## orthorhombic HfZr3O8 (space group C222, No. 21), with the lattice vectors of HfTi3O8
r²SCAN results
calculated energy band gap: 4.72 eV